Simulation summary

MnPtZn2 in I4/mmm, at 3 GPa / DFT (r2SCAN) / average DOS within approximately ±0.2 eV of the Fermi level 0.279 states/eV per atom / average vF 7.642 10⁵ m/s / spin polarization P close to the Fermi level -7.47 % / shear modulus (VRH average) 64.37 GPa / Hill-averaged Young's modulus 170.3 GPa / stiffness matrix element C11 237.6 GPa
AlIn5P5Sb in Pmm2 / DFT (PBEsol) / V/N 25.8 Å^3/atom
ZrAl2BaO6 in P21/c, at 2.5 GPa / DFT (PBEsol) / calculated Eg (direct) 3.991 eV
In2Al3N5 in C2/m, +2% biaxial strain in the (001) plane, other dimensions held / GW (G₀W₀@r²SCAN) / calculated band gap Eg 2.97 eV
ZnSnSSe in P3m1, +2% biaxial strain in the (0001) plane / r²SCAN+rVV10 / V/N 26.2 Å^3/atom
Ag3VTe4 in P-43m / r²SCAN+SOC / calculated band gap Eg 0.54 eV
ScCrO4 in I41/amd, started as I41/amd / MS-B86bl / average DOS within approximately ±0.4 eV of the Fermi level 0.325 states/eV per atom / spin polarization P close to the Fermi level 99.90 % / largest single-site spin moment (m_max) 0.999 μ_B
RbCoC4O4 in I-4, on the lattice of CsCoC4O4 / DD-PBE0 / calculated Eg (direct) 6.940 eV
NaRb2P in P63/mmc / hybrid DFT (HSE06) / electron band mass 0.16 m₀
urea (CH4N2O) in P-421m / r²SCAN+D3(BJ) / mh* (harmonic average over directions) 4.781 m₀
ordered MgTiIrIn0.5Al0.5 in P-4m2, +1% biaxial strain in the (001) plane / MACE-MPA-0 (machine-learned potential) / V/N 16.1 Å^3/atom
Sc5RbTe4Se4 in Cm, +3.6% biaxial strain in the (001) plane / CHGNet 0.3.0+D3(BJ) (machine-learned potential) / strain energy 7.118 meV atom⁻¹ / mean in-plane normal stress in the tension-positive convention 1.139 GPa
Sr2Ca2Sn3GeN4 in Pm / MS-B86bl (remark: doubtful: it includes the strain energy of another functional's geometry) / formation energy from the elements -0.43 eV atom⁻¹
YOI in R-3m, +2.4% biaxial strain in the (0001) plane / r²SCAN+D3(BJ) / lattice constant a 3.997 angstrom / c lattice constant 31.61 angstrom / ρ 5.280 g/cm3 / mean NN distance 2.521 angstrom / min. I–1NN distance 3.143 angstrom / largest I–ligand distance in the first coordination shell 3.143 angstrom
Hf2Al2BaO8 in P-3 / DFT (PBEsol) / V/N 17.4 Å^3/atom
LaPbNaBr6 in P3 / PET-MAD-S 1.6 (machine-learned potential) (remark: without LO-TO splitting) / highest optical phonon frequency at Γ 152 cm^-1
ReW3O12 in Im-3m / DFT (r2SCAN) / V/N 13.7 Å^3/atom
Rb2MnBr4 in I4/mmm / DD-RSH-CAM (remark: not the ground state) / largest single-site spin moment (m_max) 4.693 μ_B
Ir8Fe3 in C2/m, +3.38% shear strain between [001] and [010] / MACE-MPA-0 (machine-learned potential) / strain energy 10.63 meV atom⁻¹ / shear component of the stress tensor 7.231 GPa
AlGa6NSb6 in Imm2 / PET-OMAD-S (machine-learned potential) / formation energy from the elements -0.08 eV atom⁻¹
AlGa3N3P in R3m / GW (G₀W₀@HSE06) / calculated band gap Eg 1.30 eV
PtHf8 in I4/mmm / SCAN+rVV10 / average DOS within approximately ±0.2 eV of the Fermi level 1.319 states/eV per atom
RuO4 in C2/c / GW (G₀W₀@r²SCAN) / calculated Eg (direct) 5.654 eV
TiMo2WSe8 in P3m1, +3.6% uniaxial strain along [11-20] / DFT-LDA / average DOS within approximately ±0.4 eV of the Fermi level 0.169 states/eV per atom
Zn5MgS4Se2 in P3m1, at 4 GPa / AK13 / electron band mass 0.31 m₀
inverse Heusler Mn2CoSi in F-43m / PBEsol+SOC (remark: doubtful) / average DOS within approximately ±0.2 eV of the Fermi level 0.783 states/eV per atom / largest single-site spin moment (m_max) 2.617 μ_B / largest absolute orbital contribution to an atom's magnetic moment 0.027 μ_B
Co2B in I4/mcm / SOGGA11 / net spin moment 0.66 μB/atom [lab value: saturation moment per atom = 0.507 μB (printed per 3d atom)]
In7As4Sb3 in R3 / DFT-LDA / formation energy from the elements -0.16 eV atom⁻¹
CuPd2Sc3 in P-3m1 / MACE-MPA-0 (machine-learned potential) / bulk elastic modulus 89 GPa
Y3O2 in R-3m / DFT (r2SCAN) / V/N 18.0 Å^3/atom
Al2Ga3InN6 in C222 / WC / electron band mass 0.19 m₀
Bi2SO5 in P1 / vdW-DF-cx / mh* (harmonic average over directions) 1.408 m₀